First-principles data

## ordered Mg0.75Cd0.25Te (P-43m), K_{i} defect, ordered alloy
HSE06 hybrid DFT results
remark: the guest may have taken a host atom's site; this charge state isn't settled
nearest-neighbor K-Te distance (charge state -1): 3.17 Å